{"formula": "HfZrW4", "sg": "F-43m, cubic", "case": "ε_biax = +3% in the (001) plane", "xc": "MACE-MPA-0 (machine-learned potential)", "strain energy per atom [meV per atom]": 31.80, "average in-plane stress (tensile positive) [GPa]": 8.852}
{"formula": "Mn2CoNi", "sg": "P2/m, monoclinic", "case": "ε_biax = +1.2% in the (001) plane", "xc": "SevenNet-0 (machine-learned potential)", "strain energy per atom [meV per atom]": 2.567, "average in-plane stress (tensile positive) [GPa]": 3.069}
{"formula": "Sn2SiGeSe8", "case": "nanosheet, in-plane ε_xx = ε_yy = +1.2%", "xc": "PET-OMat-S (machine-learned potential)", "strain energy per atom [meV per atom]": 2.844, "mean in-plane 2D stress (positive = tensile) [N/m]": 0.916}
{"formula": "AlGa3O6", "sg": "R3, rhombohedral", "case": "ε_biax = +3% in the (0001) plane", "xc": "GFN1-xTB (tight binding)", "strain energy per atom [meV per atom]": 16.45, "average in-plane stress (tensile positive) [GPa]": 8.175}
{"formula": "Bi2Sb4SeTe8", "sg": "Cm, monoclinic", "case": "biaxially strained by +4.5% in the (100) plane, cell otherwise fixed", "xc": "SevenNet-l3i5+D3(BJ) (machine-learned potential)", "strain energy per atom [meV per atom]": 25.65, "average in-plane stress (tensile positive) [GPa]": 2.431}
{"formula": "PbBiO2Cl", "sg": "Cmcm, orthorhombic", "case": "strained +6.75% in shear between [010] and [001]", "xc": "BLYP", "strain energy per atom [meV per atom]": 1.649, "shear stress σ_s [GPa]": 0.386}
{"formula": "Ga2AlPAs2", "sg": "P3m1, trigonal", "case": "uniaxially strained by -2.4% along [0001]", "xc": "MACE-MPA-0 (machine-learned potential)", "strain energy per atom [meV per atom]": 5.136, "axial stress under uniaxial loading (tensile positive) [GPa]": -3.032}
{"formula": "chalcopyrite CuInSe2", "sg": "I-42d, tetragonal", "case": "uniaxially strained by -1% along [001]", "xc": "DFT-PBE", "strain energy per atom [meV per atom]": 0.320}
{"formula": "Ga4SnO8", "sg": "C2/m", "case": "+3% biaxial strain in the (100) plane", "xc": "GFN1-xTB (tight binding)", "strain energy per atom [meV per atom]": 14.67, "average in-plane stress (tensile positive) [GPa]": 6.574}
{"formula": "In2PAs", "sg": "P-4m2, tetragonal", "case": "ε_biax = +2% in the (110) plane", "xc": "DFT-PBE", "strain energy per atom [meV per atom]": 4.796, "average in-plane stress (tensile positive) [GPa]": 1.393}
{"formula": "cubic Cs3Sb", "sg": "Fm-3m, cubic", "case": "ε_biax = +2.4% in the (110) plane", "xc": "PBEsol+D3(BJ)", "strain energy per atom [meV per atom]": 4.829, "average in-plane stress (tensile positive) [GPa]": 0.726}
{"formula": "gamma-Ca2SiO4", "sg": "Pnma, orthorhombic", "case": "ε_biax = -3% in the (001) plane", "xc": "rigid-ion Morse (force field)", "strain energy per atom [meV per atom]": 11.21, "average in-plane stress (tensile positive) [GPa]": -4.499}
{"formula": "InAlPSb", "sg": "Pmm2, orthorhombic", "case": "strained +4.5% in shear between [010] and [100]", "xc": "MACE-MPA-0 (machine-learned potential)", "strain energy per atom [meV per atom]": 2.904, "shear stress σ_s [GPa]": 0.756}
{"formula": "CdHgZnS3", "sg": "P3m1, trigonal", "case": "ε_biax = -2% in the (0001) plane", "xc": "PBE+D3(BJ)", "strain energy per atom [meV per atom]": 5.849, "average in-plane stress (tensile positive) [GPa]": -1.973}
{"formula": "CuPt-ordered Ga2PAs", "sg": "R3m, rhombohedral", "case": "uniaxially strained by -1% along [11-20]", "xc": "DFT-PBE", "strain energy per atom [meV per atom]": 0.887, "axial stress under uniaxial loading (tensile positive) [GPa]": -1.200}
{"formula": "CdZnAsI", "sg": "R3m", "case": "-1% biaxial strain in the (0001) plane", "xc": "DFT-PBEsol", "strain energy per atom [meV per atom]": 2.173, "average in-plane stress (tensile positive) [GPa]": -1.043}